Calculated properties

Crystal  Symmetry  System  observed  Theory  Remark  Energy of formation [eV/atom]
MoW2Ge3Si3  Cm  -  -  PBE  -  -0.17
nickel indium antimonide Ni2InSb  Pmn21  -  -  LDA  doubtful: it includes the strain energy of another functional's geometry  -0.10
zinc tin telluride ZnSnTe3  R3m  -  -  PBEsol  -  -0.16
Ni-Ag-Cu compound NiAgCu2  I-4m2  -  -  r2SCAN  -  0.16
ordered In0.75Ga0.25Te  Cmcm  -  -  LDA  doubtful: it includes the strain energy of another functional's geometry  -0.20
vanadium tungsten germanide V2WGe6  C222  -  -  PBE  -  -0.09
ordered Sn0.5Si0.5O2  Immm  -  -  MACE-MPA-0 (machine-learned potential)  -  -2.17
ordered Zr0.5Ti0.5Si  Pmn21  -  -  PBE  doubtful: it includes the strain energy of another functional's geometry  -0.84
NbS2Cl2  C2/m  freestanding sheet, 1 layer thick  -  PET-MAD-S 1.6+D3(BJ) (machine-learned potential)  -  -1.26
MoSeTe  P63mc  -  -  LDA  -  -0.51
Ba3TaNbO8  R3m  -  -  PBE  -  -3.05
GePbSi2C3Sn  Cm  -  -  PBEsol  -  0.62
platinum sulfide PtS2  P-3m1  freestanding sheet, 1 layer thick  -  r²SCAN+rVV10  doubtful: it includes the strain energy of another functional's geometry  -0.44
YInSc4AlN7  Imm2  -  -  SCAN  doubtful: it includes the strain energy of another functional's geometry  -1.64
chalcopyrite CdGeAs2  I-42d  -  formation enthalpy = -64.8 kJ/mol  SCAN  -  -0.12
Ag2La6SiGeS14  P3  -  -  PBEsol  -  -1.62
ordered Ge0.5Si0.5O2  P21/c  -  -  SevenNet-l3i5 (machine-learned potential)  -  -2.09
cadmium zinc indium oxide CdZn2In2O6  R3m  -  -  PBE+D3(BJ)  -  -1.37
titanium vanadium oxide TiV3O8  P2/m  -  -  r2SCAN  doubtful: it includes the strain energy of another functional's geometry  -2.78
GeSi3C3Sn  P3m1  -  -  PET-OMat-S (machine-learned potential)  -  0.37
Ag-Pt-Au compound AgPtAu  C2/c  -  -  r2SCAN  -  -0.01
ordered In0.5Ga0.5Sb  P3m1  -  -  r2SCAN  doubtful: it includes the strain energy of another functional's geometry  -0.20
ZrHfCo4SiGe3  Amm2  -  -  MACE-MPA-0 (machine-learned potential)  -  -0.53
tungsten palladium silicide WPdSi  P-62m  -  -  PET-OMat-S (machine-learned potential)  -  -0.18
zirconium tantalum niobium nitride ZrTaNb2N4  P3m1  -  -  PBE  doubtful: it includes the strain energy of another functional's geometry  -1.27
PbZrPBr  Pmn21  -  -  PET-OMat-S (machine-learned potential)  doubtful: it includes the strain energy of another functional's geometry  -0.71
zinc-blende ZnSe  -  -  formation enthalpy = -157.8 kJ/mol (α, 298.15 K, second-law evaluation, uncertainty 13, torsion-effusion vapour pressure)  r2SCAN  doubtful: it includes the strain energy of another functional's geometry  -0.84
In3PSbAs  Pmm2  -  -  AM05  doubtful: it includes the strain energy of another functional's geometry  -0.15
Mo2SeTe3  Pmm2  -  -  rev-vdW-DF2  -  -0.35
ordered Nb0.8Ta0.2N  Amm2  -  -  LDA  doubtful: it includes the strain energy of another functional's geometry  -1.56
Co2NiSiGe  P3m1  -  -  PBE  doubtful: it includes the strain energy of another functional's geometry  -0.30
HfCd2SiO6  Cm  -  -  revPBE  -  -1.86